| Formula | Space group | System | Method | Theoretical band gap Eg [eV] |
|---|---|---|---|---|
| orthorhombic InAl4P3As2 | Imm2 | -3.6% biaxial strain in the (001) plane | HSE06 | 1.84 |
| trigonal NaGaS2 | P-3m1 | on the lattice of NaInS2 | evGW0@r2SCAN | 2.81 |